With r²SCAN+DMFT on the frontier bands at 600 K, we obtain for Na2NbSe3 in P63/mcm (bands: r2scan, kelvin: 600) a z component of the instantaneous local moment in frontier-band DMFT of 1.02 Bohr magnetons.

Calculations on NaSe2Ti in R-3m, No. 166 (u: 3.8, j: 0.53, bands: r2scan, kelvin: 760) with r²SCAN+DMFT on the frontier bands at 760 K with U = 3.8 eV and J = 0.53 eV yield a z component of the instantaneous local moment in frontier-band DMFT of 1 Bohr magnetons.

Calculations on LiBa3RuNb4O15 in Pmc21 (u: 2.8, bands: r2scan, kelvin: 600) with r²SCAN+DMFT on the frontier bands at 600 K with U = 2.8 eV yield a z component of the instantaneous local moment in frontier-band DMFT of 1 Bohr magnetons.

Calculations on La2Mo2O7 in I4_1/a, No. 88 (bands: r2scan, kelvin: 600) with r²SCAN+DMFT on the frontier bands at 600 K yield a z component of the instantaneous local moment in frontier-band DMFT of 1.99 Bohr magnetons.

Calculations on Ba2ZrMoO6 in P4/mmm (bands: r2scan, kelvin: 600) with r²SCAN+DMFT on the frontier bands at 600 K yield a z component of the instantaneous local moment in frontier-band DMFT of 1.95 Bohr magnetons.

Calculations on K2NbSe3 in P63/mcm (bands: r2scan, kelvin: 600) with r²SCAN+DMFT on the frontier bands at 600 K yield a z component of the instantaneous local moment in frontier-band DMFT of 1 Bohr magnetons.

Calculations on MoAsO4 in P21/c with r²SCAN+DMFT on the frontier bands at 600 K yield a z component of the instantaneous local moment in frontier-band DMFT of 1 Bohr magnetons.

With r²SCAN+DMFT on the frontier bands at 600 K, we obtain for Na3Nb2Se6 in P-31m, No. 162 (bands: r2scan, kelvin: 600) a z component of the instantaneous local moment in frontier-band DMFT of 0.71 Bohr magnetons.